Calculated properties

compound  case  method  remark  Rh 3d5/2 BE (vs. E_F, one-point calibration to experiment) [eV]  Rh 3d5/2 relative binding energy (substrate line set to zero) [eV]
uncovered (111) face of rhodium  surface Rh atom (bonded to 9 Rh, and to Ti of the adsorbate; 0.1 Å above the adsorbate-free surface's top heavy atom) beside the adsorbed product of the step TiCl4 → TiCl3* + Cl*, 1.01 nm⁻² coverage  PBEsol ΔSCF on r²SCAN+rVV10 geometries  its lab check passed, but had no case like this; the product may have lower forms  307.06  -0.16